First-principles data

With RPBE + transition-state theory with r2SCAN vibrations, we obtain for AlCu (space group C2/m) (0.2 at.% excess Cu, cell with β = 125°) (remark: the same calculation in r2SCAN missed its lab check on diffusion in compounds; leaves out a mechanism that could be faster; a lower path may exist) a diffusion activation energy Q of Cu along [100] for net transport, not tracer diffusion, at 300 °C of 1.63 eV, a log10 of the mass-transport (non-tracer) diffusion coefficient of Cu along the a axis in cm²/s at 100 °C of -22.0, a log10 of the mass-transport (non-tracer) diffusion coefficient of Cu along the a axis in cm²/s at 300 °C of -14.2 and a log10 of the mass-transport (non-tracer) diffusion coefficient of Cu along the a axis in cm²/s at 400 °C of -12.1. Calculations on CuAl2 (space group I4/mcm) (0.2 at.% excess Al) with RPBE + transition-state theory with r2SCAN vibrations (remark: the same calculation in r2SCAN missed its lab check on diffusion in compounds; a lower path may exist) yield an E_a of Cu net-transport diffusivity (not tracer) at 300 °C, ⊥ c of 1.56 eV, a log10 of the mass-transport (not tracer) diffusion coefficient of Cu in cm²/s at 100 °C in the basal plane of -23.1, a log10 of the mass-transport (not tracer) diffusion coefficient of Cu in cm²/s at 300 °C in the basal plane of -15.8 and a log10 of the mass-transport (not tracer) diffusion coefficient of Cu in cm²/s at 400 °C in the basal plane of -13.7. With PBEsol + transition-state theory with r2SCAN vibrations, we obtain for AlCu₃ (space group Pmmn) (0.2 at.% excess Al, with the a axis shorter than b) (remark: the same calculation in r2SCAN missed its lab check on diffusion in compounds; leaves out a mechanism that could be faster; a lower path may exist) an activation energy for net-transport (not tracer) diffusion of Cu along the b axis at 300 °C of 1.78 eV, a log₁₀(D_b / cm² s⁻¹) for net Cu transport at 100 °C (non-tracer) of -25.9, a log₁₀(D_b / cm² s⁻¹) for net Cu transport at 300 °C (non-tracer) of -17.5 and a log₁₀(D_b / cm² s⁻¹) for net Cu transport at 400 °C (non-tracer) of -15.2.